Simulation summary

formula  space group  theory  result
ZrIrPdGa  I-4m2  DFT-r2SCAN  elastic tensor component C11 222 GPa; elastic tensor component C12 190 GPa; elastic tensor component C13 158 GPa; elastic tensor component C33 293 GPa; elastic tensor component C44 67.7 GPa; elastic tensor component C66 131 GPa
orthorhombic Ba2In2O5  -  DFT-r2SCAN  electric field gradient Vzz at Ba 6.37 ×10²¹ V/m²; asymmetry parameter of the electric field gradient at Ba 0.45; size of the Ba NMR quadrupolar coupling CQ 36.4 MHz; highest nuclear quadrupole resonance frequency of barium 18.8 MHz
tetragonal BaGdCuO2(BO3)  No. 100  r2SCAN+U  net magnetic moment μ 0.0 μB per atom
tetragonal RbLi2Cd2F7  No. 139  DFT-HSE06  calculated bandgap 5.4 eV
C28H40B2N8Ni  P-1  r2SCAN with spin–orbit coupling  valence-band spin-splitting energy 0.00 meV; k-linear spin-splitting coefficient of the valence band 0.00 eV Å; conduction-electron spin splitting 0.00 meV; k-linear conduction-band spin-splitting coefficient 0.00 eV Å
cubic Ca2Au6Si  No. 225  DFT-r2SCAN  interband imaginary permittivity ε″ at 3 eV 4.4; interband imaginary permittivity ε″ at 5 eV 4.3
Y2CrVO8  F222  r2SCAN+U  O 2p PDOS per atom integrated over occupied states 4.8; O 2p-band center vs. VBM (occupied states) -3.99 eV
triclinic Pb2B2O5  No. 1  DFT-r2SCAN  mean Bader basin volume V_Bader of Pb 25.0 Å3; mean Bader basin volume V_Bader of B 1.4 Å3; mean Bader basin volume V_Bader of O 13.8 Å3